DFT results

- C1 Si3 (space group Pmmn, orthorhombic): GFN1-xTB (tight binding) volume per atom 16.1 Å^3/atom